formula, space group, case, functional, remark, change in rigid work of separation per La atom relative to the pure crystal [eV], maximum traction under rigid separation [GPa], relative change in peak traction with respect to the pure crystal [%]
cubic Rh, "Fm3̄m, no. 225", "brittle cleavage along a (111) sheet of La solutes occupying Rh lattice sites, Γ_La = 4.0 nm⁻² (1 per 4 primitive 2D cells), cell charge q = 0, cleaved between atomic planes spaced by 2.19 Å", r2SCAN, not checked against measurements; r2SCAN probably overstates the clean faces' magnetism, -1.62, 24.0, -30.6